ωB97M-V/SMD//B3LYP-D4 with no outer waters predicts that the aqueous conversion of [Al(C6H5O7)(OH)(H2O)2]⁻ (octahedral, singlet, ligand bound by 1 alcohol OH and 2 carboxyl O, protonated at coordinated alcohol O) to [Al(C6H5O7)(OH)(H2O)]⁻ (trigonal bipyramidal, singlet, ligand bound by 1 alcohol O and 2 carboxyl O, protonated at carboxyl O) (balanced by liquid water; ligand, in any protonation state: citrate) (remark: not checked against measurements) has a change in standard Gibbs free energy at 25 °C of 6.0 kJ mol⁻¹.
rev-vdW-DF2 gives Sc(acac)3 adsorbed on Al/Sc-terminated Al3Sc(111) (acac: acetylacetonate) (remark: this method missed its lab check) an E_ads (negative if bound) of -2.92 eV and an energy of formation from Sc(s), CH4(g), H2O(g) and H2(g) of 7.16 eV.
DFT-r2SCAN gives a regular O atom near the interface of amorphous SiO2 on amorphous InGaZnO4 (2.2 Å into the amorphous InGaZnO4 from interface 1, total charge +1, reaction: O-H → H on another O, sought towards the channel's middle) (remark: one path at one site in one model; the products have a lower arrangement; only H's modes are counted; not checked against measurements) a zero-point vibrational energy (ZPVE) correction to the forward barrier height, with H of -0.147 eV, a zero-point correction to the forward migration or reaction barrier for ²H of -0.104 eV, a zero-point energy correction to the reverse barrier for hydrogen of -0.146 eV, a ZPVE correction to the reverse reaction barrier with D of -0.103 eV, a zero-point vibrational energy (ZPVE) correction to the energy of reaction, with H of -0.001 eV and a zero-point energy contribution to ΔE of reaction, with deuterium of 0.000 eV.
HSE06 on r2SCAN geometries predicts that the 24 Zn atoms in amorphous InGaZnO4 of low density (4.75 g/cm³) (defect-free, quenched sample 5) (remark: such values missed their lab check; a learned potential made the glass) has a mean absolute ⁶⁷Zn NQCC (C_Q) over all Zn nuclei of 24.8 MHz and a magnitude of the ⁶⁷Zn quadrupole coupling constant C_Q averaged over the 23 atoms with 4 O nearest neighbors of 23.7 MHz.
r2SCAN+rVV10 gives the reaction Mo(CO)6 → Mo(CO)6* (between the inhibitors) at a full inhibitor layer of 2,2,6,6-tetramethyl-3,5-heptanedione (enol) (bound by Hthd → C11H19O2* + ½ H2; 1.3 per nm²) on clean W(110) (1.48 nm² cell) (remark: not checked against measurements; the top may be a constrained point on the way into the layer) an apparent activation energy relative to the separated reactants of 0.55 eV.
RPBE on r2SCAN+rVV10 geometries predicts that isolated Ta atom on a suspended pristine 1H-MoS2 monolayer (remark: not checked against measurements; a trap on the path costs more to leave) has a penetration barrier through the sheet from the landing site of 2.00 eV.
DFT-PBEsol predicts that Co (cobalt metal) (space group P6_3/mmc, hexagonal) (under a constant hydrostatic pressure of 8 GPa, in tension along [2-1-10], other stresses relaxed, stress and strain counted from the hydrostatic state) has a true stress at 1% elongation of 3.28 GPa, a true stress at 2.5% elongation of 7.45 GPa, a true stress at 5% elongation of 12.5 GPa, a true stress at 6.2% elongation of 14.0 GPa, a true stress at 7.5% elongation of 15.0 GPa and a true stress at 8.4% elongation of 15.1 GPa.
PBEsol on r2SCAN+rVV10 geometries predicts that a free-standing (101) film of 8 cation layers cut from tetragonal (P42/nmc) ZrO2 (indexed on a 3.6 × 3.6 × 5.2 Å cell, with 4 H2O taken up on each face per 45 Å² cell) (remark: not checked against measurements; sensitive to the arrangement of H) has an absolute vacuum-level difference between the two surfaces of 0.01 eV.
HSE06 (partly with r2SCAN force constants) + T-matrix and Boltzmann transport predicts that an Ag-for-Al substitution (Ag_Al) in corundum (aluminum(III) oxide) (charge -2, Ag relaxed off the site, no free-carrier scattering, 1e20 defects/cm³, averaged over directions) (remark: the same calculation in r2SCAN missed its lab check on dopants that give free carriers; may not be converged in the phonon mesh) has a LTC at 300 K with the defect modelled solely by its mass difference ΔM of 29.4 W/m·K.
transition-state theory on r2SCAN+rVV10 gives the reaction Si-O + NH3 → Si-NH2 + H-O of one molecule with one Si-O bond in amorphous MgSiO3 (at one 1.63 Å bond picked as typical, with the attacked Si bonded to 4 O, and the leaving O to 2 Si at an angle of 125° to the bond) (remark: not checked against measurements; a learned potential made the glass; other bonds change too; includes the molecule's move from another atom, where it may react more easily; rough, as the saddle's unstable mode wasn't resolved; no tunnelling or back reaction) a log10 of the attempt frequency in s⁻¹ at 25 °C, including the zero-point energy factor of 13.7, a log10 of the attempt frequency in s⁻¹ at 400 °C, including the zero-point energy factor of 12.8 and a log10 of the attempt frequency in s⁻¹ at 900 °C, including the zero-point energy factor of 12.5.
ωB97M-V//ωB97X-D3(BJ) gives the gas-phase dissociation ZrCpH3⁺ (rearranged) → ZrCpH2 + H⁺ (remark: not checked against measurements) a D(0 K) of 9.29 eV.
scalar-relativistic CCSD(T) predicts that an isolated neutral Ni–Y atom pair (lowest electronic state found, head-on collision, by centre-of-mass energy) (remark: not checked against measurements; less sure, as one determinant describes the pair poorly) has a classical turning point at 30 eV of 1.240 Å and a classical turning point at 100 eV of 1.006 Å.